Computed values

PET-OMAD-S (machine-learned potential) gives Ba2CN2Cl2 in C2/m, no. 12 a volume of 24.1 Å³/atom.

N12 predicts that Be2Zn in Fd-3m, no. 227 has a density of states within about 0.2 eV of the Fermi level of 0.124 states/eV per atom, a shear modulus (Hill average) of 112.0 GPa, a Young's modulus (Hill average) of 257.5 GPa, an elastic constant C11 of 262.3 GPa, an elastic constant C12 of 52.34 GPa and an elastic constant C44 of 117.0 GPa.